First-principles data

r2SCAN+rVV10 predicts that Mg2Al2Te2Se3 in P-3m1 has a shear modulus of 20 GPa and a Young's modulus of 50 GPa.
r2SCAN+U predicts that Zn$_2$Mn$_3$O$_8$ (zinc manganese oxide) in #166 has a shear modulus of 58 GPa and a Young's modulus of 155 GPa.
r2SCAN+rVV10 predicts that LiMg$_2$InTe$_4$ (lithium magnesium indium telluride) in #31 has a shear modulus of 12 GPa and a Young's modulus of 32 GPa.
r2SCAN+rVV10 gives Co$_3$IrGe$_3$Sb$_6$Se$_3$ in #148 a shear modulus of 54 GPa and a Young's modulus of 136 GPa.
r2SCAN meta-GGA gives SrScZr$_2$N$_4$ (strontium scandium zirconium nitride) in #166 a shear modulus of 142 GPa and a Young's modulus of 343 GPa.
r2SCAN meta-GGA predicts that ThNiGe$_2$ (thorium nickel germanide) in #63 has a shear modulus of 63 GPa and a Young's modulus of 162 GPa.
r2SCAN meta-GGA predicts that Sm$_2$MnRhO$_6$ (samarium manganese rhodium oxide) in #14 has a shear modulus of 59 GPa and a Young's modulus of 160 GPa.
r2SCAN meta-GGA predicts that Cs$_6$CaV$_2$O$_8$Te in #164 has a shear modulus of 10 GPa and a Young's modulus of 27 GPa.